Simulation summary

Q: What does PBEsol give for Fe2NiSn [F-43m]?
A: The elastic constant C12 is 161.0 GPa, the elastic constant C44 is 104.8 GPa, the largest spin moment on one atom is 2.732 μB and the Poisson's ratio (Hill average) is 0.367.